Calculated properties

Formula  Symmetry  Case  Method  Remark  Result
indium phosphide  F4̄3m  tensile axis ∥ [211], all other σij = 0  r²SCAN  -  transverse strain (along [01-1], at 1% tensile strain) -0.3 %; transverse strain (along [01-1], at 2.5% tensile strain) -0.9 %; transverse strain (along [01-1], at 5% tensile strain) -1.6 %; transverse strain (along [01-1], at 7.5% tensile strain) -2.2 %; transverse strain (along [01-1], at 10% tensile strain) -2.7 %; transverse strain (along [01-1], at 12.5% tensile strain) -3.1 %
ruthenium aluminide  Pm3̄m  tensile axis ∥ [211], all other σij = 0  r²SCAN  run without spin, though a magnetic state lies lower at the highest stress; past the first instability in r2SCAN  transverse strain (along [01-1], at 15% tensile strain) -4.8 %; transverse strain (along [01-1], at 17.5% tensile strain) -5.8 %; transverse strain (along [01-1], at 20% tensile strain) -6.7 %; transverse strain (along [01-1], at 22.5% tensile strain) -7.7 %; transverse strain (along [01-1], at 25% tensile strain) -8.8 %; transverse strain (along [01-1], at 27.5% tensile strain) -10.1 %
AlN  P63mc  ordered alloy with Si on 1 of 8 Al sites, wurtzite structure, neutral Al7SiN8 cell of symmetry P3m1, in tension along [0001], other stresses relaxed  r²SCAN  run without spin, though a magnetic state lies lower at the highest stress  transverse strain (along [2-1-10], at 1% tensile strain) -0.2 %; transverse strain (along [2-1-10], at 2.5% tensile strain) -0.6 %; transverse strain (along [2-1-10], at 5% tensile strain) -1.0 %; transverse strain (along [2-1-10], at 7.5% tensile strain) -1.4 %; transverse strain (along [2-1-10], at 10% tensile strain) -1.6 %; transverse strain (along [2-1-10], at 12.5% tensile strain) -1.8 %
CdTe  F-43m  in tension along [110], other stresses relaxed  r²SCAN  -  transverse strain (perpendicular to the load and to [001], at 15% tensile strain) 1.0 %; transverse strain (perpendicular to the load and to [001], at 17.5% tensile strain) 1.3 %; transverse strain (perpendicular to the load and to [001], at 20% tensile strain) 1.5 %; transverse strain (perpendicular to the load and to [001], at 22.5% tensile strain) 1.5 %; transverse strain (perpendicular to the load and to [001], at 23.8% tensile strain) 1.5 %; transverse strain (perpendicular to the load and to [001], at 25% tensile strain) 1.5 %
MoS2  P63/mmc  2H polytype, in tension along [2-1-10], other stresses relaxed  r2SCAN+rVV10  the structure may change to another form before the highest stress  transverse strain (along [0001], at 15.3% tensile strain) -2.9 %; transverse strain (along [0001], at 15.6% tensile strain) -4.1 %; transverse strain (along [0001], at 15.9% tensile strain) -4.8 %; transverse strain (along [0001], at 16.2% tensile strain) -4.4 %; transverse strain (along [0001], at 16.9% tensile strain) -4.3 %; transverse strain (along [0001], at 17.5% tensile strain) -4.8 %
gallium nitride  P6₃mc  wurtzite-type, uniaxial tensile stress ∥ [21̄1̄0] added to a fixed isotropic tension of 2 GPa, cell otherwise relaxed, stress and strain taken from the prestressed state  r²SCAN  -  transverse strain (along [0001], at 1% tensile strain) -0.1 %; transverse strain (along [0001], at 2.5% tensile strain) -0.4 %; transverse strain (along [0001], at 5% tensile strain) -0.8 %; transverse strain (along [0001], at 7.5% tensile strain) -1.2 %; transverse strain (along [0001], at 10% tensile strain) -1.7 %; transverse strain (along [0001], at 12.5% tensile strain) -2.0 %
NiAl  Pm-3m  in tension along [211], other stresses relaxed  r²SCAN  -  transverse strain (perpendicular to the load and to [01-1], at 1% tensile strain) -0.1 %; transverse strain (perpendicular to the load and to [01-1], at 2.5% tensile strain) -0.3 %; transverse strain (perpendicular to the load and to [01-1], at 5% tensile strain) -0.5 %; transverse strain (perpendicular to the load and to [01-1], at 7.5% tensile strain) -0.6 %; transverse strain (perpendicular to the load and to [01-1], at 10% tensile strain) -0.8 %; transverse strain (perpendicular to the load and to [01-1], at 12.5% tensile strain) -1.0 %
lithium niobate  R3c  LiNbO₃ structure, under uniaxial compressive stress along [101̄0]  r²SCAN  -  transverse strain (along [-12-10], at 12% compressive strain) 2.3 %; transverse strain (along [-12-10], at 14% compressive strain) 2.6 %; transverse strain (along [-12-10], at 16% compressive strain) 2.9 %
Ge  Fd-3m  in tension along [210], other stresses relaxed  r²SCAN  -  transverse strain (perpendicular to the load and to [001], at 1% tensile strain) -0.1 %; transverse strain (perpendicular to the load and to [001], at 2.5% tensile strain) -0.3 %; transverse strain (perpendicular to the load and to [001], at 5% tensile strain) -0.4 %; transverse strain (perpendicular to the load and to [001], at 7.5% tensile strain) -0.6 %; transverse strain (perpendicular to the load and to [001], at 10% tensile strain) -0.7 %; transverse strain (perpendicular to the load and to [001], at 12.5% tensile strain) -0.7 %
Ga2O3  C2/m  β-gallia-type structure, axes b < c < a, β = 104°, in compression along [010], other stresses relaxed  r²SCAN  past the first instability in r2SCAN  transverse strain (perpendicular to the load and to [100], at 12% compressive strain) 0.7 %; transverse strain (perpendicular to the load and to [100], at 14% compressive strain) 1.1 %; transverse strain (perpendicular to the load and to [100], at 16% compressive strain) 1.2 %; transverse strain (perpendicular to the load and to [100], at 18% compressive strain) 1.5 %; transverse strain (perpendicular to the load and to [100], at 20% compressive strain) 1.8 %; transverse strain (perpendicular to the load and to [100], at 22% compressive strain) 2.1 %
lithium tantalate  R3c  LiNbO₃ prototype, [101̄0] tensile loading, all other stresses zero  r²SCAN  -  transverse strain (along [-12-10], at 10% tensile strain) -0.8 %
SiO2  P3121  α-quartz structure, in tension along [2-1-10], other stresses relaxed  r²SCAN  -  transverse strain (along [01-10], at 30% tensile strain) -0.8 %; transverse strain (along [01-10], at 32.5% tensile strain) -0.7 %
niobium  Im3̄m  tensile axis ∥ [100], all other σij = 0  r²SCAN  past the first instability in r2SCAN  transverse strain (perpendicular to the load and to [010], at 20% tensile strain) -5.9 %
ceria  Fm3̄m  CaF2-type, under uniaxial tensile stress along [110]  r²SCAN  past the first instability in r2SCAN  transverse strain (perpendicular to the load and to [001], at 15% tensile strain) -6.0 %; transverse strain (perpendicular to the load and to [001], at 17.5% tensile strain) -6.6 %; transverse strain (perpendicular to the load and to [001], at 20% tensile strain) -7.1 %; transverse strain (perpendicular to the load and to [001], at 22.5% tensile strain) -7.5 %; transverse strain (perpendicular to the load and to [001], at 25% tensile strain) -7.9 %; transverse strain (perpendicular to the load and to [001], at 27.5% tensile strain) -8.3 %
molybdenum  Im3̄m  [100] compression with full transverse and shear relaxation  r²SCAN  -  transverse strain (along [010], at 10.5% compressive strain) 3.7 %; transverse strain (along [010], at 12% compressive strain) 4.8 %
tungsten disilicide  I4/mmm  C11b crystal, pulled along [100], hydrostatic confining pressure held at 8 GPa, other stresses relaxed, stress and strain exclude the hydrostatic preload  r²SCAN  -  transverse strain (perpendicular to the load and to [010], at 1% tensile strain) -0.1 %; transverse strain (perpendicular to the load and to [010], at 2.5% tensile strain) -0.3 %; transverse strain (perpendicular to the load and to [010], at 5% tensile strain) -0.6 %; transverse strain (perpendicular to the load and to [010], at 7.5% tensile strain) -1.0 %; transverse strain (perpendicular to the load and to [010], at 10% tensile strain) -1.3 %; transverse strain (perpendicular to the load and to [010], at 12.5% tensile strain) -1.5 %
cobalt disilicide  Fm3̄m  CaF2-type, under uniaxial tensile stress along [100]  r²SCAN  run without spin, though a magnetic state lies lower at the highest stress; past the first instability in r2SCAN  transverse strain (perpendicular to the load and to [010], at 60% tensile strain) -10.1 %; transverse strain (perpendicular to the load and to [010], at 62.5% tensile strain) -10.2 %; transverse strain (perpendicular to the load and to [010], at 65% tensile strain) -10.4 %
silicon  Fd3̄m  [100] compression with full transverse and shear relaxation  r²SCAN  -  transverse strain (perpendicular to the load and to [010], at 0.8% compressive strain) 0.2 %; transverse strain (perpendicular to the load and to [010], at 2% compressive strain) 0.6 %; transverse strain (perpendicular to the load and to [010], at 4% compressive strain) 1.2 %; transverse strain (perpendicular to the load and to [010], at 6% compressive strain) 1.8 %; transverse strain (perpendicular to the load and to [010], at 8% compressive strain) 2.5 %; transverse strain (perpendicular to the load and to [010], at 10% compressive strain) 3.2 %
TiN  Fm-3m  in compression along [110], other stresses relaxed  r²SCAN  -  transverse strain (perpendicular to the load and to [001], at 0.8% compressive strain) 0.3 %; transverse strain (perpendicular to the load and to [001], at 2% compressive strain) 0.7 %; transverse strain (perpendicular to the load and to [001], at 4% compressive strain) 1.4 %; transverse strain (perpendicular to the load and to [001], at 6% compressive strain) 2.3 %; transverse strain (perpendicular to the load and to [001], at 8% compressive strain) 3.2 %; transverse strain (perpendicular to the load and to [001], at 10% compressive strain) 4.0 %
C  Fd-3m  under a constant hydrostatic pressure of 4 GPa, in tension along [111], other stresses relaxed, stress and strain counted from the hydrostatic state  r²SCAN  -  transverse strain (perpendicular to the load and to [1-10], at 1% tensile strain) 0.0 %; transverse strain (perpendicular to the load and to [1-10], at 2.5% tensile strain) -0.1 %; transverse strain (perpendicular to the load and to [1-10], at 5% tensile strain) -0.2 %; transverse strain (perpendicular to the load and to [1-10], at 7.5% tensile strain) -0.3 %; transverse strain (perpendicular to the load and to [1-10], at 10% tensile strain) -0.4 %; transverse strain (perpendicular to the load and to [1-10], at 12.5% tensile strain) -0.5 %
hafnium oxide  P2₁/c  baddeleyite lattice, a < b < c, β = 100°, stretched along [100], other σij = 0  r²SCAN  -  transverse strain (along [010], at 1% tensile strain) -0.4 %; transverse strain (along [010], at 2.5% tensile strain) -1.0 %; transverse strain (along [010], at 5% tensile strain) -1.7 %; transverse strain (along [010], at 7.5% tensile strain) -2.3 %; transverse strain (along [010], at 8.8% tensile strain) -2.6 %; transverse strain (along [010], at 10% tensile strain) -2.9 %
nickel monosilicide  Pnma  isostructural with MnP, axes chosen so that b < a < c, pulled parallel to [110], only the axial stress nonzero  r²SCAN  -  transverse strain (along [001], at 1% tensile strain) -0.3 %; transverse strain (along [001], at 2.5% tensile strain) -0.6 %; transverse strain (along [001], at 5% tensile strain) -1.0 %; transverse strain (along [001], at 7.5% tensile strain) -1.5 %; transverse strain (along [001], at 10% tensile strain) -2.2 %; transverse strain (along [001], at 12.5% tensile strain) -2.9 %
rhodium  Fm3̄m  tensile axis ∥ [110], all other σij = 0  r²SCAN  -  transverse strain (perpendicular to the load and to [001], at 11.2% tensile strain) -1.1 %; transverse strain (perpendicular to the load and to [001], at 12.5% tensile strain) -1.3 %
tungsten carbide  P6̄m2  WC prototype, [21̄1̄0] tensile loading, all other stresses zero  r²SCAN  -  transverse strain (along [0001], at 1% tensile strain) -0.1 %; transverse strain (along [0001], at 2.5% tensile strain) -0.3 %; transverse strain (along [0001], at 5% tensile strain) -0.6 %; transverse strain (along [0001], at 7.5% tensile strain) -0.9 %; transverse strain (along [0001], at 10% tensile strain) -1.1 %; transverse strain (along [0001], at 12.5% tensile strain) -1.4 %